Calculated properties

With r2SCAN, we obtain for a (1 1 0)-oriented surface of ZrGeTe₄ [Cmc2₁, orthorhombic] (11.5 Å thin film) an electron affinity of 4.34 eV.